DFT results

| compound | system | functional | remark | specific resistance added to the clean boundary's [fΩ m²] | specific resistance [fΩ m²] | mean electron reflection probability [%] | Landauer conductance per area [×10¹⁵ S/m²] |
|---|---|---|---|---|---|---|---|
| Mo at the (10-13)[1-210] symmetric tilt grain boundary in hcp Ru | substituting for Ru, 2.25 solute atoms per nm² | PBEsol + Landauer transport | the same calculation in r2SCAN missed its lab check on pure metals' clean boundaries; may not be converged | 0.048 | 0.368 | 39.1 | 1.064 |
| tungsten at a Σ5 coincidence-site-lattice symmetric tilt boundary in fcc Rh, (210) plane and [001] tilt axis | occupying Rh lattice sites, 6.19 solutes per nm² | LAK + Landauer transport | the same calculation in r2SCAN missed its lab check on pure metals' clean boundaries; may not be converged | 0.502 | 0.804 | 65.6 | 0.8161 |
| ruthenium at a Σ5 coincidence-site-lattice symmetric tilt boundary in fcc Cu, (310) plane and [001] tilt axis | occupying Cu lattice sites, 4.95 solutes per nm² | r²SCAN + Landauer transport | this method missed its lab check on pure metals' clean boundaries; what a magnetic solute adds depends strongly on the functional; the functionals differ on the solute's moment; may not be converged | 0.465 | 0.617 | 41.4 | 0.6703 |
| Cu at the Σ5 symmetric tilt GB in bcc Mo with boundary plane (310) and tilt axis [001] | occupying Mo lattice sites, 1.27 solutes per nm² | LAK + Landauer transport | the same calculation in r2SCAN missed its lab check on pure metals' clean boundaries; may not be converged | 0.143 | 0.846 | 50.0 | 0.5910 |
| interstitial C at the Σ5(210)[001] STGB in CsCl-type NiAl | 1.36 solutes per nm² of boundary | PBEsol + Landauer transport | the same calculation in r2SCAN missed its lab check on pure metals' clean boundaries; may not be converged | -0.047 | 0.736 | 42.9 | 0.5835 |
| S substituting for Ti at the (131) twin boundary in C54 TiSi2 | 1.37 solute atoms per nm², with a the shortest axis and c the longest | r²SCAN + Landauer transport | this method missed its lab check on pure metals' clean boundaries; may not be converged | -0.050 | 1.89 | 54.1 | 0.2864 |
| RuAl (CsCl prototype) with Ru replaced by Ta at the Σ5 [001](310) STGB | 1.18 solutes per nm² of boundary | LAK + Landauer transport | the same calculation in r2SCAN missed its lab check on pure metals' clean boundaries; may not be converged | 0.1 | 2.67 | 77.6 | 0.2909 |
| Ru at the Σ5 (210)[001] symmetric tilt grain boundary in fcc Ir | substituting for Ir, 1.21 solute atoms per nm² | r²SCAN + Landauer transport | this method missed its lab check on pure metals' clean boundaries; the solute hardly binds there; the solute's site lies off the boundary plane; may not be converged | 0.027 | 0.483 | 49.8 | 1.032 |
| Ni on the Si site at the (011) twin boundary in MnP-type NiSi | 3.01 solutes per nm² of boundary | LAK + Landauer transport | the same calculation in r2SCAN missed its lab check on pure metals' clean boundaries; the solute hardly binds there; the solute's site lies off the boundary plane; the solute changed the boundary's structure; may not be converged | 0.87 | 2.75 | 60.7 | 0.2202 |
| Ti-decorated Σ11 (113)[11̄0] STGB of FCC Al | occupying Al lattice sites, 2.52 solutes per nm² | LAK + Landauer transport | the same calculation in r2SCAN missed its lab check on pure metals' clean boundaries; may not be converged | 0.266 | 0.626 | 46.9 | 0.7494 |
| Ag substituting for Si at the Σ11 (113)[1-10] symmetric tilt grain boundary in fluorite CoSi2 | 2.13 solute atoms per nm² | LAK + Landauer transport | the same calculation in r2SCAN missed its lab check on pure metals' clean boundaries; may not be converged | -0.15 | 1.91 | 60.4 | 0.3154 |